DFT results

Q: What does DFT (r2SCAN) give for Ni2Al3Si (R3m)?
A: The formation enthalpy is -0.48 eV atom⁻¹.

Q: What does rev-vdW-DF2 give for Be2B3C2N7 (P1)?
A: The formation enthalpy is -0.93 eV atom⁻¹.